Simulation summary

compound & symmetry & case & method & remark & result & experimental value \\
\hline
AlBN$_2$ & No. 51 & - & DFT-PBE & - & calculated lowest direct band-gap energy E$_{dir}$ 2.776 eV & - \\
rutile SnO2 & P42/mnm & -3% uniaxial strain along [001] & DFT-PBEsol & - & calculated energy band gap 1.08 eV & unstrained SnO2 (P42/mnm): band gap = 3.6 eV (bulk) \\
Cd$_2$SeTe & No. 156 & +0.8% biaxial strain in the (0001) plane & DFT-PBEsol & - & strain energy per atom 0.822 meV/atom; direction-averaged in-plane stress σ$_{ip}$ (positive for tension) 0.611 GPa & - \\
B$_2$NP & No. 160 & +0.75% biaxial strain in the (0001) plane & PET-OMAD-S (machine-learned potential) & - & strain energy per atom 1.347 meV/atom; direction-averaged in-plane stress σ$_{ip}$ (positive for tension) 3.324 GPa & - \\
Sn$_3$WS$_4$Se$_4$ & - & free-standing 2D crystal, on the lattice of Mo3WS4Se4 & DFT (LDA) & doubtful & vacuum work function 4.94 eV & - \\
GeSiO$_4$ & No. 65 & -3% biaxial strain in the (001) plane & PBE0@PBE & - & calculated energy band gap 6.30 eV & - \\
RbLiTa2O6 & Amm2 & -1% biaxial strain in the (001) plane & revPBE & - & orientationally averaged effective hole mass (harmonic average) 1.642 m_e; strain energy per atom 2.749 meV/atom; direction-averaged in-plane stress σ$_{ip}$ (positive for tension) -3.366 GPa & - \\
Hf$_2$V$_2$Si$_3$Ge & No. 6 & - & DFT-r2SCAN & - & N(E) within ~0.2 eV of E$_F$ 0.494 states/eV per atom & - \\